First-principles data

Compound & Space group & System & Functional & Remark & Isotropic ¹³C hyperfine coupling constant [MHz] & Axial component b of the carbon-13 hyperfine tensor (A∥ = a + 2b) [MHz] \\
\hline
4H-SiC & P63mc & interstitial O, 4H polytype, charge -1, spin 1/2, about Cs symmetry, nucleus: C with 4 Si at 1.88 to 1.89 Å, 4.47 Å from the atom with the most spin, mean of 2 alike & r2SCAN on HSE06 geometries & this charge is never the stable one; probably depends on the cell's size; in a test radical the isotropic part was over 25% off the all-electron value & 24.5 & 1.10 \\